Computed values

gaseous Ni(OH), name: hydroxonickel
functional: ωB97M-V//ωB97X-D3(BJ)
remark: a ground state's spin is unsure
change in the anion's energy on relaxing from the neutral's geometry: -0.04 eV